GaAl$_{7}$N$_{8}$ (#123) by GGA-PBEsol (remark: doubtful) -> orientationally averaged effective hole mass (harmonic average) 0.595 m₀
NbTiSi$_{4}$ (#12) by MACE-MPA-0 (machine-learned potential) -> cell volume per atom 14.6 Å^3/atom